Computed values

formula	case	functional	remark	result
isolated slab with 8 metal-atom layers built from bulk P21/c HfO2 in the (011) orientation	with 4 H2O taken up on each face per 37 Å² cell	r2SCAN+rVV10	not checked against measurements; some molecules are loosely bound and turn easily; sensitive to the arrangement of H; the k-mesh can miss a band edge	ionisation energy (mean of both faces) 5.25 eV
a free-standing (112) film of 5 cation layers cut from tetragonal (P42/nmc) ZrO2	indexed on a 3.6 × 3.6 × 5.2 Å cell, bare, held to its symmetry	HSE06 on r2SCAN+rVV10 geometries	this method missed its lab check; keeps its phase only while its symmetry is held; the k-mesh can miss a band edge	ionisation energy (from the bulk band edge, mean of both faces) 7.20 eV